Q: What does revTPSS give for a neutral nitrogen vacancy (VN) (next to 4 B) in AlB₂N₂P (space group Imm2, no. 44) (30-atom host supercell, chemical potentials taken from the elemental phases) (remark: doubtful: it includes the strain energy of another functional's geometry)?
A: The E_form is 3.85 eV.

Q: What does PET-MAD-S 1.6 (machine-learned potential) give for a neutral W vacancy in Ti3W3Sb2 (space group R32) (32-atom cell, from the pure elements)?
A: The E_form is 1.49 eV.

Q: What does DFT (PBE) give for neutral niobium on the indium site (NbIn) in ScNbInC (space group P6₃mc, no. 186) (32-atom host supercell, chemical potentials taken from the elemental phases)?
A: The E_form is 1.88 eV.

Q: What does revPBE+D3(BJ) give for a neutral native cadmium interstitial (Cdᵢ) in MgCd₂Zn₃O₆ (space group C2, no. 5) (36-atom host supercell, chemical potentials taken from the elemental phases) (remark: doubtful: it includes the strain energy of another functional's geometry)?
A: The E_form is 2.33 eV.

Q: What does DFT (PBE) give for a neutral germanium vacancy (VGe) (site 12 of 13) in ordered Ge₀.₈₁₂₅Si₀.₁₈₇₅ (space group Cm, no. 8) (Ge-rich limit, 32-atom supercell) (remark: doubtful)?
A: The E_form is 2.16 eV.

Q: What does r2SCAN+rVV10 give for a neutral potassium vacancy (VK) in K₂SbNbO₆ (space group Pmm2, no. 25) (40-atom host supercell, chemical potentials taken from the elemental phases) (remark: doubtful: it includes the strain energy of another functional's geometry)?
A: The E_form is 5.29 eV.

Task: estimate the PET-OMAD-S (machine-learned potential) result for a neutral Mg-on-Pb antisite in Mg4PbP2As2 (space group P4/mmm) (36-atom cell, from the pure elements).
Answer: E_form -0.57 eV

Q: What does PBEsol+D3(BJ) give for a neutral oxygen vacancy (VO) (next to 1 Ge and 2 Si) in ordered Ge₀.₅Si₀.₅O₂ (space group Cmmm, no. 65) (in-plane biaxial strain of -1.5%, (001)-oriented ({001} in the tetragonal setting), supercell size 24 atoms, elemental reference states) (remark: doubtful: it includes the strain energy of another functional's geometry)?
A: The E_form is 4.67 eV.

Q: What does PBE+D3(BJ) give for a neutral C-on-B antisite in BC2As (space group Pmm2) (under +1% of biaxial strain in the (100) plane, 32-atom cell, from the pure elements) (remark: doubtful: it includes the strain energy of another functional's geometry)?
A: The E_form is 2.78 eV.

Task: estimate the DFT-LDA result for neutral phosphorus on the arsenic site (PAs) (next to 4 Al) in InAl₂As₂P (space group P3m1, no. 156) (54-atom host supercell, chemical potentials taken from the elemental phases) (remark: doubtful: it includes the strain energy of another functional's geometry).
Answer: E_form -0.13 eV

Q: What does DFT (PBEsol) give for a neutral Si vacancy (next to 2 Co and 2 Ni) in Co3NiSi8 (space group Cmmm) (24-atom cell, from the pure elements)?
A: The E_form is 2.68 eV.

Task: estimate the DFT-LDA result for a neutral zinc vacancy (VZn) in MgZnSn₂O₆ (space group R3, no. 146) (40-atom host supercell, chemical potentials taken from the elemental phases).
Answer: E_form 6.82 eV

Q: What does DFT (PBEsol) give for a neutral hydrogen interstitial defect (Hᵢ) in Ta₂O₅ (space group Cmmm, no. 65) (Ta-rich limit, 28-atom supercell)?
A: The E_form is 0.24 eV.

Task: estimate the SevenNet-l3i5 (machine-learned potential) result for a neutral N vacancy in NbWCN (space group Pmm2) (32-atom cell, from the pure elements).
Answer: E_form 2.17 eV

Task: estimate the PW91 result for a neutral carbon interstitial defect (Cᵢ) in Be₄HfTi₃Si₄ (space group P2/m, no. 10) (24-atom host supercell, chemical potentials taken from the elemental phases) (remark: doubtful: it includes the strain energy of another functional's geometry).
Answer: E_form 1.71 eV

Q: What does r2SCAN+D4 give for a neutral P vacancy (site 1 of 2) in Ga4NP3 (space group P-4m2) (32-atom cell, from the pure elements)?
A: The E_form is 3.47 eV.